strontium hexafluorotitanate (R-3, rhombohedral)
functional: r²SCAN
static permittivity: 5.5

orthorhombic perovskite lanthanum gallate, +3.6% shear strain between [100] and [010]
functional: r²SCAN
remark: doubtful
static permittivity: 30.0
experiment: unstrained LaGaO3 (orthorhombic perovskite, Pnma): static permittivity 26

CsRbCd2P2 (P4mm, tetragonal)
functional: r²SCAN
remark: doubtful
static permittivity: 15.3

CsK3Ag2Sb2 (Pm, monoclinic)
functional: PBEsol
remark: doubtful
static permittivity: 12.5